Calculated properties

| compound | case | functional | remark | core-level Ni 2p3/2 binding-energy shift (relative to the substrate's own line) [eV] |
|---|---|---|---|---|
| clean NiSi(010) (Pnma setting, b the shortest axis) | surface Ni atom (bonded to 4 Si, and to C and Al of the adsorbate; 0.3 Å above the adsorbate-free surface's top heavy atom) beside intact adsorbed AlMe2Cl, adsorbed at an areal density of 0.89/nm² | PBEsol ΔSCF on r²SCAN+rVV10 geometries | its lab check passed, but had no case like this; the thin slab distorts; the surface is metastable, as it has a lower form; at best metastable, as a reacted form is lower | -0.58 |